DFT results

Copper replacing zinc adjacent to aluminum replacing zinc in wurtzite zinc oxide [P6_3mc, #186] (charge +1, spin 1/2, about Cs symmetry, nucleus: Cu with 4 O at 1.92 to 2.18 Å, part of the defect and with the most spin) was studied in PBEsol on HSE06 geometries (remark: transition-metal guests' couplings missed their lab check; the orbital term is left out, and may be large), where its dipolar ⁶³Cu hyperfine coupling A_dip (A∥ = A_iso + 2A_dip) equals -204 MHz.